Simulation summary

Q: What does DD-r2SCAN give for P on C's site next to P on Si's site in 4H-SiC [P63mc] (on the hexagonal site of C and the quasi-cubic site of Si, net spin 0 μB at charge +2 and 1 μB at charge +1) (remark: one charge is never the lowest (negative U); the pair isn't bound at some charges; from an extrapolated curve; such barriers missed their lab check, and real ones can be far lower)?
A: The electron capture barrier Eb (classical, CCD, initial charge state q = +2) is 0.11 eV, the Marcus-theory energy barrier to electron capture, initial charge +2 is 0.02 eV and the activation barrier for capture of a hole at charge +1, Marcus model is 1.41 eV.

Q: What does HISS give for a vanadium substitutional on La in hexagonal lanthanum sesquioxide (spin magnetic moments of 3 and 4 μB in charge states -1 and -2, respectively, metastable in charge state -1) (remark: it has rearranged away from the named sites; a real capture probably passes through an excited state; such barriers missed their lab check, and real ones can be far lower)?
A: The electron capture barrier Eb (classical, CCD, initial charge state q = -1) is 0.11 eV and the Marcus-theory energy barrier to electron capture, initial charge -1 is 0.11 eV.

Q: What does HISS give for Be on Al's site in α-Al2O3 [R-3c] (net spin 3 μB at charge +2 and 2 μB at charge +1) (remark: the spin is unsure; the carrier changes its orbital on the way; such barriers missed their lab check, and real ones can be far lower)?
A: The classical h⁺ capture barrier (CCD curve crossing, q_initial = +1) is 0.07 eV and the activation barrier for capture of a hole at charge +1, Marcus model is 0.06 eV.

Task: estimate the HSE06 result for a Ge–H defect pair (Ge(Si)–H(i)) in beta-trisilicon tetranitride [P6_3/m] (spin magnetic moments of 1 and 0 μB in charge states -2 and -3, respectively, metastable in charge state -2) (remark: it has rearranged away from the named sites; one charge is never the lowest (negative U); the pair isn't bound at some charges; such barriers missed their lab check, and real ones can be far lower).
Answer: electron capture barrier Eb (classical, CCD, initial charge state q = -2) 0.02 eV, Marcus-theory energy barrier to electron capture, initial charge -2 0.01 eV and activation barrier for capture of a hole at charge -3, Marcus model 1.59 eV

Task: estimate the HSE06 result for O on Si's site in diamond cubic Si [Fd-3m] (net spin 0 μB at charge 0 and 1 μB at charge -1) (remark: it has rearranged away from the named sites; from an extrapolated curve; such barriers missed their lab check, and real ones can be far lower).
Answer: electron capture barrier Eb (classical, CCD, initial charge state q = 0) 0.01 eV

Q: What does DD-r2SCAN give for a Cr substitutional on Ti (Cr(Ti)) in anatase titanium(IV) oxide (total magnetization (μB): 1 for q = +3, 2 for q = +2) (remark: the same atoms are lower as another defect; the spin is unsure; the carrier changes its orbital on the way; from an extrapolated curve; such barriers missed their lab check, and real ones can be far lower)?
A: The electron capture barrier Eb (classical, CCD, initial charge state q = +3) is 1.22 eV.

Task: estimate the DD-r2SCAN result for Ga on In's site next to a vacancy of In in bixbyite In2O3 [Ia-3] (on the In site with 6 O neighbours at a mean 2.19 Å and the In site with 6 O neighbours at a mean 2.19 Å, net spin 2 μB at charge +1 and 1 μB at charge 0) (remark: the same atoms are lower as another defect; such barriers missed their lab check, and real ones can be far lower).
Answer: electron capture barrier Eb (classical, CCD, initial charge state q = +1) 0.18 eV and Marcus-theory energy barrier to electron capture, initial charge +1 0.22 eV

Task: estimate the r2SCAN result for a C–vacancy defect pair (C(N)–V(Al)) in wurtzite aluminium nitride [P6_3mc] (spin magnetic moments of 0 and 1 μB in charge states -2 and -3, respectively, metastable in charge state -2) (remark: the pair isn't bound at some charges; such barriers missed their lab check, and real ones can be far lower).
Answer: electron capture barrier Eb (classical, CCD, initial charge state q = -2) 1.45 eV, Marcus-theory energy barrier to electron capture, initial charge -2 1.52 eV and activation barrier for capture of a hole at charge -3, Marcus model 1.90 eV

Task: estimate the DD-r2SCAN result for C on O's site next to Sn on Hf's site in monoclinic HfO2 [P21/c] (on the O site with 3 Hf neighbours at a mean 2.08 Å, net spin 2 μB at charge 0 and 1 μB at charge -1, in a metastable form at charge -1) (remark: one charge is never the lowest (negative U); the spin is unsure; such barriers missed their lab check, and real ones can be far lower).
Answer: electron capture barrier Eb (classical, CCD, initial charge state q = 0) 0.75 eV and Marcus-theory energy barrier to electron capture, initial charge 0 0.76 eV

Q: What does r2SCAN give for a N substitutional on O (N(O)) in hafnium zirconate [Pc] (O site, 2 Hf + 2 Zr neighbours at a mean 2.19 Å, net moment 0 μB at charge +7 and 1 μB at charge +6, metastable form at charge +6) (remark: it has rearranged away from the named sites; one charge is never the lowest (negative U); an unsure charge correction; a lower structure may be missing; the host also self-traps holes; such barriers missed their lab check, and real ones can be far lower)?
A: The classical h⁺ capture barrier (CCD curve crossing, q_initial = +6) is 0.81 eV.

Q: What does HISS give for an As substitutional on Se (As(Se)) in zinc-blende ZnSe (total magnetization (μB): 0 for q = +1, 1 for q = 0) (remark: a lower electronic state was found; one vibration describes it poorly; such barriers missed their lab check, and real ones can be far lower)?
A: The electron capture barrier Eb (classical, CCD, initial charge state q = +1) is 0.00 eV and the classical h⁺ capture barrier (CCD curve crossing, q_initial = 0) is 0.17 eV.

Q: What does HSE06 give for Nb on Mg's site in MgO [Fm-3m] (net spin 2 μB at charge +1 and 3 μB at charge 0) (remark: the carrier changes its orbital on the way; such barriers missed their lab check, and real ones can be far lower)?
A: The electron capture barrier Eb (classical, CCD, initial charge state q = +1) is 0.08 eV, the Marcus-theory energy barrier to electron capture, initial charge +1 is 0.08 eV and the activation barrier for capture of a hole at charge 0, Marcus model is 2.35 eV.

Q: What does HSE06 give for a vacancy of Zn in zinc-blende ZnS [F-43m] (net spin 1 μB at charge +1 and 0 μB at charge 0) (remark: from an extrapolated curve; such barriers missed their lab check, and real ones can be far lower)?
A: The classical h⁺ capture barrier (CCD curve crossing, q_initial = 0) is 0.02 eV and the activation barrier for capture of a hole at charge 0, Marcus model is 0.03 eV.

Task: estimate the DD-r2SCAN result for a Be–vacancy defect pair (Be(Ga)–V(Ga)) in hexagonal gallium mononitride (total magnetization (μB): 2 for q = -2, 1 for q = -3) (remark: the pair isn't bound at some charges; such barriers missed their lab check, and real ones can be far lower).
Answer: electron capture barrier Eb (classical, CCD, initial charge state q = -2) 0.12 eV, Marcus-theory energy barrier to electron capture, initial charge -2 0.15 eV and activation barrier for capture of a hole at charge -3, Marcus model 1.30 eV

Task: estimate the HISS result for a Hf–W defect pair (Hf(In)–W(In)) in monoclinic indium gallium zinc oxide [P2/m] (cations ordered, sites In with 6 O at a mean 2.19 Å and In with 6 O at a mean 2.19 Å, net moment 1 μB at charge +3 and 2 μB at charge +2, taken in its metastable configuration at charge +2) (remark: the pair isn't bound at some charges; such barriers missed their lab check, and real ones can be far lower).
Answer: electron capture barrier Eb (classical, CCD, initial charge state q = +3) 0.00 eV, Marcus-theory energy barrier to electron capture, initial charge +3 0.00 eV and activation barrier for capture of a hole at charge +2, Marcus model 0.75 eV

Task: estimate the HISS result for a Rh substitutional on Sn (Rh(Sn)) in rutile tin(IV) oxide (total magnetization (μB): 2 for q = +1, 1 for q = 0) (remark: such barriers missed their lab check, and real ones can be far lower).
Answer: electron capture barrier Eb (classical, CCD, initial charge state q = +1) 1.63 eV, Marcus-theory energy barrier to electron capture, initial charge +1 1.71 eV, classical h⁺ capture barrier (CCD curve crossing, q_initial = 0) 0.07 eV and activation barrier for capture of a hole at charge 0, Marcus model 0.06 eV

Q: What does r2SCAN give for Te on O's site in wurtzite ZnO [P63mc] (net spin 0 μB at charge +6 and 1 μB at charge +5) (remark: the same atoms are lower as another defect; it has rearranged away from the named sites; one charge is never the lowest (negative U); an unsure charge correction; one vibration describes it poorly; from an extrapolated curve; such barriers missed their lab check, and real ones can be far lower)?
A: The electron capture barrier Eb (classical, CCD, initial charge state q = +6) is 0.33 eV, the Marcus-theory energy barrier to electron capture, initial charge +6 is 0.10 eV, the classical h⁺ capture barrier (CCD curve crossing, q_initial = +5) is 1.01 eV and the activation barrier for capture of a hole at charge +5, Marcus model is 0.44 eV.

Task: estimate the r2SCAN result for a Sb substitutional on Zr (Sb(Zr)) in monoclinic zirconium(IV) oxide [P2_1/c] (total magnetization (μB): 0 for q = +1, 1 for q = 0) (remark: one charge is never the lowest (negative U); from an extrapolated curve; such barriers missed their lab check, and real ones can be far lower).
Answer: electron capture barrier Eb (classical, CCD, initial charge state q = +1) 0.01 eV

Task: estimate the r2SCAN result for a Hf–Na defect pair (Hf(Si)–Na(i)) in alpha-quartz silicon(IV) oxide [P3_221] (total magnetization (μB): 0 for q = +1, 1 for q = 0) (remark: one charge is never the lowest (negative U); from an extrapolated curve; such barriers missed their lab check, and real ones can be far lower).
Answer: electron capture barrier Eb (classical, CCD, initial charge state q = +1) 0.08 eV and Marcus-theory energy barrier to electron capture, initial charge +1 0.09 eV

Q: What does DD-r2SCAN give for Na on Ga's site in zinc-blende GaAs [F-43m] (net spin 0 μB at charge 0 and 1 μB at charge -1) (remark: the spin is unsure; may be a broken-symmetry spin state; from an extrapolated curve; such barriers missed their lab check, and real ones can be far lower)?
A: The classical h⁺ capture barrier (CCD curve crossing, q_initial = -1) is 0.03 eV and the activation barrier for capture of a hole at charge -1, Marcus model is 0.01 eV.

Q: What does HSE06 give for Ag on In's site in zinc-blende InP [F-43m] (net spin 2 μB at charge 0 and 1 μB at charge -1) (remark: from an extrapolated curve; such barriers missed their lab check, and real ones can be far lower)?
A: The electron capture barrier Eb (classical, CCD, initial charge state q = 0) is 1.44 eV and the classical h⁺ capture barrier (CCD curve crossing, q_initial = -1) is 0.15 eV.

Q: What does HSE06 give for a vanadium substitutional on Hf in tetragonal hafnium(IV) silicate [I4_1/amd] (total magnetization (μB): 0 for q = +1, 1 for q = 0) (remark: such barriers missed their lab check, and real ones can be far lower)?
A: The classical h⁺ capture barrier (CCD curve crossing, q_initial = 0) is 0.04 eV and the activation barrier for capture of a hole at charge 0, Marcus model is 0.03 eV.

Q: What does HSE06 give for a substitutional Pd dopant (Pd(Ge)) in diamond-cubic germanium (total magnetization (μB): 1 for q = -1, 0 for q = -2) (remark: the spin is unsure; the carrier changes its orbital on the way; such barriers missed their lab check, and real ones can be far lower)?
A: The electron capture barrier Eb (classical, CCD, initial charge state q = -1) is 0.00 eV, the Marcus-theory energy barrier to electron capture, initial charge -1 is 0.00 eV and the activation barrier for capture of a hole at charge -2, Marcus model is 0.66 eV.